First-principles data

A neutral missing Cd atom (site 3 of 5) in Cd5Hg2ZnS8 (Cm, No. 8) (48-atom supercell, elemental reference states) was studied in PET-OMat-S (machine-learned potential), where its defect formation energy equals 3.13 eV.
Within r2SCAN+D3(BJ), As substituting for Te in Ga4TeS3 (P3m1) (1 in 4) is found to have a lattice constant a of 3.655 Å, a lattice constant c of 15.99 Å, a mean distance from the doped site to its 3 nearest neighbours of 2.412 Å and a change in volume per atom of -2.232 %.
Within PET-OMAD-S+D3(BJ) (machine-learned potential), the BeCd4SSe4(11-20) surface (R3m, No. 160) (4.1 Å slab) is found to have a surface energy of 0.47 J/m2.
the MoNi4(1 0 1) surface (I4/m, No. 87) (8.9 Å slab) was studied in BEEF-vdW (remark: doubtful: it includes the strain energy of another functional's geometry), where its surface energy equals 2.67 J/m2.
Within DFT-r2SCAN, PrTeCl (P4/nmm) is found to have a volume of 27.7 Å³/atom.
Sc5C (C2/m) was studied in DFT-r2SCAN, where its density of states within about 0.4 eV of the Fermi level equals 1.177 states/eV per atom.
Within DFT-r2SCAN, a Bi dopant on a Sn site (site 3 of 3) in Sr2MgPt2Sn3 (Cm, No. 8) (on 1 of 12 sublattice sites) is found to have a density of states within about 0.4 eV of the Fermi level of 0.360 states/eV per atom.
Within DFT-r2SCAN, a Te dopant on a Br site (next to 5 Cs and 1 Rb) in Cs3RbBr4 (Cmmm, No. 65) (on 1 of 16 sublattice sites) (remark: doubtful: two programs disagree under PBEsol) is found to have a largest spin moment on one atom of 0.790 μB.
Neutral antisite Ir on the Sb sublattice in Y5Ir2Sb (Fmmm, No. 69) (32-atom supercell, elemental reference states) was studied in PET-MAD-S 1.6 (machine-learned potential), where its defect formation energy equals 1.39 eV.
Within DFT-r2SCAN, the SrNiGa3(1 0 0) surface (I4mm, No. 107) (6.4 Å slab) is found to have a density of states within about 0.2 eV of the Fermi level of 0.627 states/eV per atom.
the NbPtGe(0 1 0) surface (Pnma, No. 62) (9.8 Å slab) was studied in DFT-PBEsol, where its work function equals 4.64 eV.
NiC2N2SeS (Cm, No. 8) was studied in rev-vdW-DF2, where its energy of formation equals 0.23 eV/atom.